Simulation summary

* monoclinic hafnium dioxide, substitutional C impurity at the O site (CO), on the O site with 3 Hf neighbours at a mean 2.08 Å, net spin 0 μB at charge +2 and 1 μB at charge +1, in a metastable form at charge +2: HSE06 (remark: one charge is never the lowest (negative U); the spin is unsure; a lower electronic state was found; such energies were too low in their lab check) E_em^vert (e⁻ capture, initial q = +2) 1.74 eV, Franck-Condon photoionization energy for electron release from charge +1 4.21 eV
* 4H-carborundum, vacancy-vacancy pair (VC–VC), on the quasi-cubic site of C and the quasi-cubic site of C, net spin 1 μB at charge +1 and 0 μB at charge 0: HISS (remark: such values missed their lab check) E_em^vert (e⁻ capture, initial q = +1) 1.07 eV, Franck-Condon photoionization energy for electron release from charge 0 2.20 eV, vertical emission energy for recombination of a valence band hole with the defect in charge state 0 1.48 eV, E_abs for hole photoemission to the valence band from q = +1 (vertical) 2.61 eV
* hexagonal lanthanum(III) oxide, substitutional Zr impurity at the La site (ZrLa), net spin 1 μB at charge 0 and 0 μB at charge -1: HSE06 (remark: the host also self-traps holes; such energies were too low in their lab check) vertical emission energy for recombination of a valence band hole with the defect in charge state -1 3.92 eV
* beta-trisilicon tetranitride (P63/m), interstitial Ti (Ti(i)), net spin 2 μB at charge +2 and 3 μB at charge +1: r2SCAN (remark: such energies were too low in their lab check) E_em^vert (e⁻ capture, initial q = +2) 2.48 eV, Franck-Condon photoionization energy for electron release from charge +1 3.45 eV, vertical emission energy for recombination of a valence band hole with the defect in charge state +1 1.54 eV, E_abs for hole photoemission to the valence band from q = +2 (vertical) 2.51 eV
* zinc-blende SiGe (F-43m), Ga on Si's site next to a vacancy of Si, an ordered alloy, net spin 1 μB at charge 0 and 0 μB at charge -1: HISS (remark: the same atoms are lower as another defect; the spin is unsure; may be a broken-symmetry spin state; such values missed their lab check) E_em^vert (e⁻ capture, initial q = 0) 0.66 eV, Franck-Condon photoionization energy for electron release from charge -1 1.09 eV, vertical emission energy for recombination of a valence band hole with the defect in charge state -1 0.27 eV, E_abs for hole photoemission to the valence band from q = 0 (vertical) 0.69 eV
* monoclinic gallia, substitutional Fe impurity at the Ga site (FeGa), on the Ga site with 6 O neighbours at a mean 2.00 Å, net spin 5 μB at charge 0 and 4 μB at charge -1: HISS (remark: the host also self-traps holes; this level is far from its measurements; such values missed their lab check) vertical emission energy for recombination of a valence band hole with the defect in charge state -1 3.01 eV, E_abs for hole photoemission to the valence band from q = 0 (vertical) 5.11 eV
* InGaZnO4 (P2/m), vacancy of In next to a vacancy of O, with its cations ordered, on the In site with 6 O neighbours at a mean 2.19 Å and the O site with 3 In + 1 Zn neighbours at a mean 2.12 Å, net spin 1 μB at charge +2 and 2 μB at charge +1, in a metastable form at charge +2: HISS (remark: may be a broken-symmetry spin state; one charge is never the lowest (negative U); such values missed their lab check) E_em^vert (e⁻ capture, initial q = +2) 2.25 eV, E_abs for hole photoemission to the valence band from q = +2 (vertical) 1.80 eV
* α-gallium(III) nitride, interstitial Rh (Rh(i)), net spin 1 μB at charge +2 and 2 μB at charge +1: HISS (remark: such values missed their lab check) E_em^vert (e⁻ capture, initial q = +2) 1.38 eV, Franck-Condon photoionization energy for electron release from charge +1 3.23 eV, vertical emission energy for recombination of a valence band hole with the defect in charge state +1 0.83 eV, E_abs for hole photoemission to the valence band from q = +2 (vertical) 2.67 eV
* diamond cubic elemental silicon (Fd-3m), Au-C pair (AuSi–CSi), net spin 1 μB at charge 0 and 2 μB at charge -1: r2SCAN (remark: the spin is unsure; such energies were too low in their lab check) E_em^vert (e⁻ capture, initial q = 0) 0.26 eV, Franck-Condon photoionization energy for electron release from charge -1 0.41 eV, vertical emission energy for recombination of a valence band hole with the defect in charge state -1 0.37 eV, E_abs for hole photoemission to the valence band from q = 0 (vertical) 0.51 eV
* HfSiO4 (I41/amd), interstitial H, net spin 1 μB at charge 0 and 0 μB at charge -1: DD-r2SCAN (remark: one charge is never the lowest (negative U); such values missed their lab check) E_em^vert (e⁻ capture, initial q = 0) 1.53 eV, Franck-Condon photoionization energy for electron release from charge -1 6.51 eV, vertical emission energy for recombination of a valence band hole with the defect in charge state -1 2.07 eV, E_abs for hole photoemission to the valence band from q = 0 (vertical) 7.06 eV
* alpha-aluminium oxide (R-3c), substitutional Os impurity at the Al site (OsAl), net spin 3 μB at charge +2 and 2 μB at charge +1: HISS (remark: such values missed their lab check) E_em^vert (e⁻ capture, initial q = +2) 5.64 eV, Franck-Condon photoionization energy for electron release from charge +1 7.88 eV, vertical emission energy for recombination of a valence band hole with the defect in charge state +1 1.57 eV, E_abs for hole photoemission to the valence band from q = +2 (vertical) 3.81 eV
* wurtzite zinc(II) oxide (P63mc), Zn vacancy (VZn), net spin 1 μB at charge -1 and 0 μB at charge -2: HISS (remark: such values missed their lab check) E_em^vert (e⁻ capture, initial q = -1) 0.76 eV, Franck-Condon photoionization energy for electron release from charge -2 2.75 eV, vertical emission energy for recombination of a valence band hole with the defect in charge state -2 0.71 eV, E_abs for hole photoemission to the valence band from q = -1 (vertical) 2.71 eV